* methylated amorphous SiO2 with 2.8 × 10¹⁴ Si-CH3/cm² and 1.4 × 10¹⁴ OH/cm² (SiOCH model), reaction Ru(chd)(CO)3 → Ru(chd)(CO)2* + CO (Ru(chd)(CO)3 = tricarbonyl(1,3-cyclohexadiene)ruthenium), surface cell area 1.45 nm²: HSE06-D3(BJ)//r2SCAN+rVV10 (remark: r2SCAN+rVV10 missed its lab check on barriers; one patch of a glass that a learned potential made; the slab may have a lower form) activation barrier from the adsorbed state 1.67 eV, energy of the transition state with respect to the separated reactants 0.92 eV
* Si(100)-2×1:H, with a single H on every dimer atom, reaction Si-H* + TiI4 → Si-I* + TiHI3, surface cell area 1.18 nm²: optB88-vdW//r2SCAN+rVV10 (remark: r2SCAN+rVV10 missed its lab check on barriers) activation barrier from the adsorbed state 1.08 eV, energy of the transition state with respect to the separated reactants 0.46 eV